| Crystal | Space group | System | Method | Remark | Specific surface energy [J m⁻²] |
|---|---|---|---|---|---|
| Pd<sub>4</sub>Au<sub>3</sub> | Immm, #71 | (001) face, 9.9 Å thick film | r²SCAN+D3(BJ)-ATM | doubtful: it includes the strain energy of another functional's geometry | 1.85 |
| SrHSBr | P63mc | (11-20) surface, 11.7 Å film | rev-vdW-DF2 | doubtful: it includes the strain energy of another functional's geometry | 0.39 |
| ScS | P6<sub>3</sub>/mmc, #194 | (11-20) face, 3.6 Å thick film | r²SCAN | - | 0.92 |
| Ca<sub>2</sub>BiF | P2<sub>1</sub>/c, #14 | (110) face, 10.6 Å thick film | BEEF-vdW | doubtful: it includes the strain energy of another functional's geometry | 0.60 |
| Fe<sub>2</sub>Co<sub>3</sub>Ga | P-3m1, #164 | (10-10) face, 6.9 Å thick film | HSE | doubtful: it includes the strain energy of another functional's geometry | 2.27 |
| Ag<sub>2</sub>HgGeSe<sub>2</sub>Te<sub>2</sub> | Fmm2, #42 | (110) face, 15.3 Å thick film | PET-OMAD-S (machine-learned potential) | - | 0.23 |
| LaNiGe | P63/mmc | (11-20) surface, 4.1 Å film | GGA-PBEsol | - | 1.37 |
| MgZn<sub>2</sub>S<sub>2</sub>Se | Imm2, #44 | (100) face, 7.8 Å thick film | rev-vdW-DF2 | doubtful: it includes the strain energy of another functional's geometry | 0.55 |